Computed values

DFT (PBEsol) gives TlGeP (P3m1, #156) a C33 of 121.6 GPa, a C44 of 27.81 GPa, a ν (Hill average) of 0.267, a v_L (polycrystal) of 3.842 km s⁻¹, a v_t (polycrystal) of 2.166 km s⁻¹ and a θ_D from elastic constants of 243.1 K.
DFT (PBEsol) predicts that V5MoC4 (P4/m) has a C33 of 521.4 GPa, a C44 of 178.4 GPa, a ν (Hill average) of 0.262, a v_L (polycrystal) of 8.829 km s⁻¹, a v_t (polycrystal) of 5.015 km s⁻¹ and a θ_D from elastic constants of 786.9 K.
DFT (PBEsol) predicts that Ge5Si3 (P-4m2, #115) has a C33 of 130.2 GPa, a C44 of 65.12 GPa, a ν (Hill average) of 0.223, a Vickers hardness predicted by an empirical model of 8.100 GPa, a v_L (polycrystal) of 5.942 km s⁻¹ and a v_t (polycrystal) of 3.549 km s⁻¹.
r2SCAN meta-GGA gives La2Y2In2O (I4/mmm, #139) a C33 of 100.5 GPa, a C44 of 27.47 GPa, a ν (Hill average) of 0.248, a v_L (polycrystal) of 4.299 km s⁻¹, a v_t (polycrystal) of 2.487 km s⁻¹ and a θ_D from elastic constants of 272.3 K.
r2SCAN meta-GGA predicts that Sc2InTe (P63/mmc) has a C33 of 101.8 GPa, a C44 of 55.79 GPa, a ν (Hill average) of 0.287, a v_L (polycrystal) of 4.368 km s⁻¹, a v_t (polycrystal) of 2.386 km s⁻¹ and a θ_D from elastic constants of 268.7 K.
r2SCAN meta-GGA gives ReMoP2 (P63/mmc) a C33 of 513.4 GPa, a C44 of 194.1 GPa, a ν (Hill average) of 0.267, a v_L (polycrystal) of 6.529 km s⁻¹, a v_t (polycrystal) of 3.681 km s⁻¹ and a θ_D from elastic constants of 502.9 K.
HSE06 hybrid DFT predicts that InAl3P3As (P3m1) has a C33 of 168.1 GPa, a C44 of 36.34 GPa, a ν (Hill average) of 0.270, a Vickers hardness predicted by an empirical model of 6.647 GPa, a v_L (polycrystal) of 6.422 km s⁻¹ and a v_t (polycrystal) of 3.605 km s⁻¹.
r2SCAN meta-GGA predicts that AgCu2PS4 (I-42m, #121) has a C33 of 93.21 GPa, a C44 of 28.92 GPa, a ν (Hill average) of 0.356, a v_L (polycrystal) of 5.009 km s⁻¹, a v_t (polycrystal) of 2.367 km s⁻¹ and a θ_D from elastic constants of 300.4 K.
r2SCAN meta-GGA predicts that Ag2NiSn (P4/nmm, #129) has a C33 of 113.0 GPa, a C44 of 40.59 GPa, a ν (Hill average) of 0.381, a v_L (polycrystal) of 3.814 km s⁻¹, a v_t (polycrystal) of 1.672 km s⁻¹ and a θ_D from elastic constants of 220.3 K.
r2SCAN meta-GGA gives Ca7Bi3O2 (I4/mmm) (on the lattice of Sr7Bi3O2) a C33 of 20.17 GPa, a C44 of 16.28 GPa, a ν (Hill average) of 0.184, a v_L (polycrystal) of 2.870 km s⁻¹, a v_t (polycrystal) of 1.786 km s⁻¹ and a θ_D from elastic constants of 187.8 K.
DFT (PBEsol) gives IrPtAg2Al4 (P4mm, #99) a C33 of 150.8 GPa, a C44 of 42.36 GPa, a ν (Hill average) of 0.365, a v_L (polycrystal) of 4.476 km s⁻¹, a v_t (polycrystal) of 2.064 km s⁻¹ and a θ_D from elastic constants of 281.0 K.
HSE06 hybrid DFT gives Nb4Zn3 (P6/mmm, #191) a C33 of 329.2 GPa, a C44 of 89.78 GPa, a ν (Hill average) of 0.231, a v_L (polycrystal) of 6.102 km s⁻¹, a v_t (polycrystal) of 3.611 km s⁻¹ and a θ_D from elastic constants of 471.6 K.